Simulation summary

We ran r2SCAN on Ti$_{i}$ in N$_2$OSi$_2$ (Cmc2$_1$) (remark: the spin is unsure; a lower state may be missing; the guest may have taken a host atom's site) and found that its no. of unpaired e⁻ (charge -2) is 0.0.
We ran ωB97M-V//ωB97X-D3(BJ) on gaseous Mo(NtBu)Cl2 (name: (tert-butylimido)dichloromolybdenum) (remark: a ground state's spin is unsure) and found that its Mo 4d weight in the excess-electron MO of the relaxed anion is 73 %, its Mo 5s weight in the excess-electron MO of the relaxed anion is 24 % and its √⟨r²⟩ of the excess-electron orbital at the anion's equilibrium structure is 1.6 Å.
When the gas-phase dissociative ionization e⁻ + ReMe → Re + CH3⁺ + 2 e⁻ is calculated with B2GP-PLYP-D3(BJ)//ωB97X-D3(BJ) (remark: not checked against measurements), the thermodynamic threshold energy at 0 K is 11.84 eV.
We ran PBE0-D3(BJ)//ωB97X-D3(BJ) on gaseous ZnI2 (name: zinc diiodide) (remark: not checked against measurements) and found that its adiabatic ionization energy (AIE) is 9.44 eV and its adiabatic electron affinity is 1.38 eV.
When the gas-phase ion-pair formation e⁻ + C2HF3 → CHF=CF⁺ + F⁻ + e⁻ (parent molecule: trifluoroethylene) is calculated with B2GP-PLYP-D3(BJ)//ωB97X-D3(BJ) (remark: not checked against measurements; a ground state's spin is unsure), the thermodynamic threshold energy at 0 K is 11.84 eV.
When the gas-phase dissociative electron attachment e⁻ + Mn(OAc)2 → Mn(OAc)⁻ + OAc is calculated with r²SCAN-D4//ωB97X-D3(BJ) (remark: not checked against measurements), the thermodynamic threshold energy at 0 K is 3.92 eV.
We ran PBE0-D3(BJ)//ωB97X-D3(BJ) on the product complex of the gas-phase ligand exchange ScCp3 + Al(CH3)3 → Sc(CH3)Cp2 + Al(CH3)2Cp (singlet) (remark: not checked against measurements) and found that its enthalpy relative to the separated reactants at 298 K is -73.6 kJ/mol.
When the gas-phase reaction Lu(OtBu)3 → Lu(OtBu)2 + OtBu is calculated with a collision-limit estimate on ωB97M(2)//PBE0-D3(BJ) (remark: not checked against measurements), the upper-bound log10 k(p→∞) at 200 °C, with k in s⁻¹ is -30.5, the upper-bound log10 k(p→∞) at 300 °C, with k in s⁻¹ is -21.9 and the upper-bound log10 k(p→∞) at 400 °C, with k in s⁻¹ is -15.8.
When Al-terminated NiAl(100) with one Al atom in the surface plane replaced by Ge is calculated with BEEF-vdW on rescaled rev-vdW-DF2 geometries (remark: the same calculation in rev-vdW-DF2 missed its lab check on pure metals; the clean slab may be magnetic), the substitutional formation energy E$_{form}$ (Ge supplied by solid germanium, Al removed to solid aluminum) is 0.04 eV.
We ran r²SCAN+rVV10 on a free-standing ($\bar{1}$11) slab of monoclinic (P21/c) HfO$_2$ with 6 cation layers (bare, doped with 1 Mg for Hf and 1 O vacancy per 44 Å² cell, dopants in the second cation layer) (remark: not checked against measurements) and found that its mean Mg ECoN is 5.8, its average Mg bond length is 2.086 Å, its mean QTAIM charge of Mg is 1.70 e, its minimum Mg–oxygen vacancy separation is 2.22 Å and its bond-vector change averaged over bonds far from the dopants is 0.01 Å.
When the homogeneous gas-phase protolytic reaction between TiF$_4$ and HCl producing TiClF$_3$ and HF is calculated with ωB97M-V//ωB97X-D3(BJ) (remark: this method missed its lab check on transition metals' reaction enthalpies), the heat of reaction ΔH at 298 K is 31.2 kJ/mol, the reaction Gibbs energy Δ$_r$G at 100 °C and 1 bar is 27.7 kJ/mol, the reaction Gibbs energy Δ$_r$G at 200 °C and 1 bar is 26.8 kJ/mol, the reaction Gibbs energy Δ$_r$G at 300 °C and 1 bar is 25.8 kJ/mol and the reaction Gibbs energy Δ$_r$G at 400 °C and 1 bar is 24.8 kJ/mol.
We ran ωB97M-V//ωB97X-D3(BJ) on the gas-phase protolysis MoH2Cp2 + CH3OH → MoH2(CH3O)Cp + CpH (remark: this method missed its lab check on transition metals' reaction enthalpies) and found that its heat of reaction ΔH at 298 K is 143.0 kJ/mol, its reaction Gibbs energy Δ$_r$G at 100 °C and 1 bar is 128.8 kJ/mol, its reaction Gibbs energy Δ$_r$G at 200 °C and 1 bar is 125.7 kJ/mol, its reaction Gibbs energy Δ$_r$G at 300 °C and 1 bar is 122.6 kJ/mol and its reaction Gibbs energy Δ$_r$G at 400 °C and 1 bar is 119.7 kJ/mol.
We ran LDA on monoclinic P21/c-phase HfO$_2$ containing Zr on 50% of the cation sites, with the dopants filling one cation plane and then the adjacent one, normal to the polar phase's c axis (stress-free, Hf16Zr16O64 cell) and found that its calculated bandgap energy (counting any defect levels) is 3.71 eV.
We ran r²SCAN + Boltzmann transport with a constant mean free path on B$_4$OsY (Pbam) (r2SCAN structure, axes c < a < b) (remark: this method missed its lab check) and found that its apparent carrier conc. n$_{Hall}$ at 295 K (from magnitude of avg. R$_H$) is 0.723 ×10²² cm⁻³ and its Hall mobility per nm of mean free path at 295 K is 2.90 cm² V⁻¹ s⁻¹.
When a C atom (in C3H9Si; bonded to 3 H and Si; one of 2 alike) of reacted SiMe3Cl (split into C3H9Si (on Si and Ti) and Cl (on Ti)) on bare C54-TiSi2(001) (coverage 0.64 per nm²) is calculated with r²SCAN ΔSCF on r²SCAN+rVV10 geometries (remark: not checked against measurements; the thin slab distorts; the surface is metastable, as it has a lower form; other products may be lower), the chemical shift of the carbon 1s binding energy relative to C with 3 H and one Si as neighbours in chlorotrimethylsilane vapour, with the surface's pre-adsorption work function added is -1.97 eV, the initial-state part of the C 1s shift (relative to C bonded to 3 H and Si in gaseous SiMe3Cl, after adding the adsorbate-free surface's work function) is 0.07 eV and the final-state (screening) part of the C 1s shift (relative to C bonded to 3 H and Si in gaseous SiMe3Cl, after adding the adsorbate-free surface's work function) is -2.04 eV.
When the reaction Ni(acac)* → Ni* + acac* on Si-terminated NiSi2(111) (acac: acetylacetonate) is calculated with RPBE//rev-vdW-DF2 (remark: the barrier may be far too high, as the path may not begin at the reactant's lowest pose; an earlier saddle may be higher), the activation barrier relative to the adsorbed reactant is 0.36 eV.
When Mn on Si's site in 4H-SiC (P63mc) (4H polytype, charge 0, spin 3/2, on the hexagonal site of Si, about C3v symmetry, nucleus: Si with 4 C at 1.87 to 1.89 Å, 3.12 Å from the atom with the most spin, mean of 3 alike) is calculated with PBEsol on HSE06 geometries (remark: may be spin-contaminated; the isotropic part lacks core polarization), the Fermi-contact hyperfine coupling a for silicon-29 is -15.4 MHz and the axial component b of the ²⁹Si hyperfine tensor (A∥ = a + 2b) is -1.07 MHz.
We ran ωB97M-V//ωB97X-D3(BJ) on the gas-phase dissociative electron attachment e⁻ + SnI3 → SnI2⁻ + I (remark: not checked against measurements) and found that its thermodynamic threshold energy at 0 K is -0.99 eV.
We ran PBEsol ΔSCF on r²SCAN geometries on an N atom (bonded to 1 Al at 1.86 Å and 3 Ti at 1.97 to 2.03 Å; bonded to the added Al; in the electrode's outer plane) at Al on Ti's site (0.9 Å outside the electrode's outer plane) in a stack of amorphous HfO$_2$ sandwiched between TiN(001) electrodes with 5.2 additional O atoms/nm² (remark: atoms' shifts narrowly missed their lab check; one small model of the interface; the stack has a lower, rebuilt form; includes a wider rearrangement of the stack; atoms move off their sites) and found that its N 1s core-level binding energy referenced to E$_F$ and calibrated against one experimental peak is 396.04 eV, its N 1s binding energy shift with respect to the average peak position within the electrode without the defect is -1.46 eV, its initial-state (IS) core-level shift ΔE$_{IS}$ of N 1s, with the mean binding energy inside the electrode of the defect-free system taken as zero is -1.57 eV and its screening contribution to the N 1s binding-energy shift, referenced to the average inside the electrode of the defect-free stack is 0.11 eV.
We ran RPBE on rescaled rev-vdW-DF2 geometries on one Sb atom filling a single Si vacancy 4.4 Å beneath the Co/Si-terminated (100) facet of CoSi (remark: the same calculation in rev-vdW-DF2 missed its lab check on pure metals; the clean slab may be magnetic) and found that its E$_{subst}$ for Sb replacing Si, with μ(Sb) = E(SbH$_3$, gas) − (3/2)E(H$_2$, gas) and μ(Si) = E(solid Si) per atom is 1.67 eV.
We ran PBEsol on the 180° domain wall on the (31$\bar{4}$0) plane in wurtzite CuI (an IDB* with a kink every 3½ cells, whose step moves those kinks, at -3% biaxial strain across the polar axis) (remark: not checked against measurements) and found that its polarization change across the domain wall is 58.6 μC cm⁻².
When a Si dangling bond (three Si back bonds) near the interface of HfO$_2$/SiO$_2$/Si(001) (0.6 Å into the Si from interface 4, the lower (001) face of Si against SiO2, total charge 0, reaction: Si• + HF → Si-F + H) is calculated with HSE06 (remark: one path at one site in one model; the released atom ends up bonded, not free; not checked against measurements), the reverse activation energy is 1.30 eV.
We ran detailed balance with unit sticking on rev-vdW-DF2 on surface-bound MoCl$_3$ on (10$\bar{1}$1)-oriented hexagonal MoSi$_2$ with silicon termination (remark: this method missed its lab check on binding energies; the surface itself rearranges; some starts fell apart, so it may be short-lived) and found that its lg(k$_{des}$/s⁻¹) at T = 200 °C is -21.2, its lg(k$_{des}$/s⁻¹) at T = 300 °C is -14.3 and its lg(k$_{des}$/s⁻¹) at T = 400 °C is -9.5.
When a gas-phase ligand-exchange intermediate (reactants Nb(CH$_3$O)$_5$ + Al(CH$_3$)$_3$, products Nb(CH$_3$O)$_4$(CH$_3$) + Al(CH$_3$O)(CH$_3$)$_2$) (singlet, with both the old and the new bonds) is calculated with ωB97X-D3(BJ), the d(Al–O) for the bond formed by the reaction is 1.83 Å and the Mayer bond order of the Al–O bond formed in the reaction is 0.60.